monoclinic HfO2 (#14), Ta–H defect pair (Ta_Hf–H_i), charge -1, spin 1/2, about C1 symmetry, nucleus: Hf with 7 O at 2.01 to 2.28 Å, 3.9 Å from the atom with the most spin / PBEsol on HSE06 geometries (remark: hardly checked against measurements for such a metal; the isotropic part lacks core polarization) / ¹⁷⁷Hf Fermi contact hyperfine interaction 8.66 MHz / axial part (A∥ − A_iso)/2 of the ¹⁷⁷Hf hyperfine tensor 0.46 MHz